Calculated properties

Task: estimate the r2SCAN result for cubic GaAl$_{3}$N$_{4}$ (No. 215) (at 600 K).
Answer: frequency below which heat is carried (50%) 142 cm-1 and frequency below which heat is carried (90%) 348 cm-1

Q: What does r2SCAN give for rhombohedral Sr$_{3}$HoRhO$_{6}$ (No. 167) (at 600 K)?
A: The frequency below which heat is carried (50%) is 66 cm-1 and the frequency below which heat is carried (90%) is 177 cm-1.

Task: estimate the r2SCAN+rVV10 result for monoclinic Ba$_{2}$ZnBiP (No. 11) (at 300 K).
Answer: frequency below which heat is carried (50%) 30 cm-1 and frequency below which heat is carried (90%) 80 cm-1

Task: estimate the r2SCAN+rVV10 result for In2AlAsSe3 (Cm) (at 600 K).
Answer: frequency below which heat is carried (50%) 36 cm-1 and frequency below which heat is carried (90%) 87 cm-1

Q: What does r2SCAN give for tetragonal CeMnAsO (No. 129) (at 300 K)?
A: The frequency below which heat is carried (50%) is 60 cm-1 and the frequency below which heat is carried (90%) is 223 cm-1.

Q: What does r2SCAN give for orthorhombic RhSbS$_{3}$ (No. 62) (at 600 K)?
A: The frequency below which heat is carried (50%) is 70 cm-1 and the frequency below which heat is carried (90%) is 166 cm-1.

Task: estimate the r2SCAN result for orthorhombic SrCa$_{2}$WN$_{4}$ (No. 61) (at 600 K).
Answer: frequency below which heat is carried (50%) 40 cm-1 and frequency below which heat is carried (90%) 105 cm-1

Task: estimate the r2SCAN+U result for α-ferrous sulphate (No. 63) (at 300 K).
Answer: frequency below which heat is carried (50%) 86 cm-1 and frequency below which heat is carried (90%) 185 cm-1

Task: estimate the r2SCAN+rVV10 result for monoclinic IrAsS$_{4}$ (No. 12) (at 600 K).
Answer: frequency below which heat is carried (50%) 69 cm-1 and frequency below which heat is carried (90%) 158 cm-1

Task: estimate the r2SCAN result for rhombohedral Sr$_{3}$GdRhO$_{6}$ (No. 167) (at 600 K).
Answer: frequency below which heat is carried (50%) 66 cm-1 and frequency below which heat is carried (90%) 181 cm-1

Q: What does r2SCAN give for tetragonal SrZn$_{2}$WN$_{4}$ (No. 121) (at 300 K)?
A: The frequency below which heat is carried (50%) is 59 cm-1 and the frequency below which heat is carried (90%) is 144 cm-1.

Q: What does r2SCAN+U+rVV10 give for TlFeBr3 (Pnma) (at 300 K)?
A: The frequency below which heat is carried (50%) is 23 cm-1 and the frequency below which heat is carried (90%) is 99 cm-1.

Task: estimate the r2SCAN result for cubic spinel Zn2GeO4 (Fd-3m) (at 300 K).
Answer: frequency below which heat is carried (50%) 70 cm-1 and frequency below which heat is carried (90%) 166 cm-1

Task: estimate the r2SCAN result for monoclinic Zn$_{3}$SeS$_{2}$ (No. 9) (at 600 K).
Answer: frequency below which heat is carried (50%) 43 cm-1 and frequency below which heat is carried (90%) 81 cm-1

Q: What does r2SCAN give for Yb2FeS4 (Fd-3m) (at 300 K)?
A: The frequency below which heat is carried (50%) is 34 cm-1 and the frequency below which heat is carried (90%) is 83 cm-1.

Q: What does r2SCAN give for orthorhombic Sr$_{2}$BN$_{2}$F (No. 62) (at 300 K)?
A: The frequency below which heat is carried (50%) is 52 cm-1 and the frequency below which heat is carried (90%) is 136 cm-1.

Task: estimate the r2SCAN+rVV10 result for AgAlCl5 (C2/c) (at 300 K).
Answer: frequency below which heat is carried (50%) 33 cm-1 and frequency below which heat is carried (90%) 211 cm-1

Q: What does r2SCAN give for tetragonal Ti$_{3}$Ni$_{4}$Bi$_{2}$Sb$_{2}$ (No. 121) (at 600 K)?
A: The frequency below which heat is carried (50%) is 45 cm-1 and the frequency below which heat is carried (90%) is 103 cm-1.

Task: estimate the r2SCAN+rVV10 result for monoclinic BiCuO$_{2}$ (No. 11) (at 300 K).
Answer: frequency below which heat is carried (50%) 37 cm-1 and frequency below which heat is carried (90%) 121 cm-1

Task: estimate the r2SCAN+rVV10 result for cubic La$_{3}$Au$_{3}$Bi$_{4}$ (No. 220) (at 300 K).
Answer: frequency below which heat is carried (50%) 25 cm-1 and frequency below which heat is carried (90%) 54 cm-1

Q: What does r2SCAN+rVV10 give for rhombohedral Sr$_{6}$N$_{2}$Te$_{3}$ (No. 167) (at 300 K)?
A: The frequency below which heat is carried (50%) is 40 cm-1 and the frequency below which heat is carried (90%) is 125 cm-1.

Q: What does r2SCAN+rVV10 give for HgCdSe2 (Pmn21) (at 300 K)?
A: The frequency below which heat is carried (50%) is 34 cm-1 and the frequency below which heat is carried (90%) is 89 cm-1.

Task: estimate the r2SCAN result for β-moly disilicide (No. 180) (at 300 K).
Answer: frequency below which heat is carried (50%) 126 cm-1 and frequency below which heat is carried (90%) 271 cm-1

Task: estimate the r2SCAN result for hexagonal CoAuS$_{2}$ (No. 194) (at 300 K).
Answer: frequency below which heat is carried (50%) 93 cm-1 and frequency below which heat is carried (90%) 228 cm-1

Task: estimate the r2SCAN result for orthorhombic LaCrOS$_{2}$ (No. 62) (at 600 K).
Answer: frequency below which heat is carried (50%) 63 cm-1 and frequency below which heat is carried (90%) 211 cm-1

Task: estimate the r2SCAN+rVV10 result for monoclinic LaBi$_{3}$S$_{6}$ (No. 11) (at 300 K).
Answer: frequency below which heat is carried (50%) 32 cm-1 and frequency below which heat is carried (90%) 104 cm-1

Q: What does r2SCAN give for tetragonal AgZn$_{2}$BO$_{4}$ (No. 121) (at 300 K)?
A: The frequency below which heat is carried (50%) is 57 cm-1 and the frequency below which heat is carried (90%) is 169 cm-1.

Task: estimate the r2SCAN+rVV10 result for rhombohedral YInTeSe (No. 160) (at 300 K).
Answer: frequency below which heat is carried (50%) 29 cm-1 and frequency below which heat is carried (90%) 107 cm-1

Task: estimate the r2SCAN result for tetragonal AlCrRhO$_{6}$ (No. 102) (at 300 K).
Answer: frequency below which heat is carried (50%) 96 cm-1 and frequency below which heat is carried (90%) 218 cm-1

Task: estimate the r2SCAN result for KNd2NbO6 (C2/m) (at 300 K).
Answer: frequency below which heat is carried (50%) 55 cm-1 and frequency below which heat is carried (90%) 160 cm-1

Task: estimate the r2SCAN result for tetragonal Nb$_{2}$Ir$_{2}$GaSb (No. 122) (at 600 K).
Answer: frequency below which heat is carried (50%) 66 cm-1 and frequency below which heat is carried (90%) 143 cm-1

Task: estimate the r2SCAN result for orthorhombic Er$_{3}$O$_{2}$F$_{5}$ (No. 62) (at 300 K).
Answer: frequency below which heat is carried (50%) 54 cm-1 and frequency below which heat is carried (90%) 156 cm-1